Calculated properties

| Crystal | Space group | System | Theory | Remark | Result |
|---|---|---|---|---|---|
| silicon | - | substitutional N impurity paired with a substitutional Ge impurity (N_Si–Ge_Si), charge 0, C3v symmetry, local vibrational mode: the only one, 2-fold degenerate | DFT-r2SCAN | - | Δω_harm (¹⁴N → ¹⁵N at the defect N) -17.2 cm⁻¹ |
| 4H-silicon carbide | P6_3mc | substitutional Mg impurity at the Si site (Mg_Si), 4H polytype, charge -2, C3v symmetry, local vibrational mode: the 2nd highest of 4, mostly of atoms other than the defect's Mg, 2-fold degenerate, in a phonon gap | DFT-r2SCAN | its lab check passed, but had no case like this | ²⁴Mg → ²⁶Mg isotope shift of the harmonic frequency (defect Mg atom substituted) -1.1 cm⁻¹ |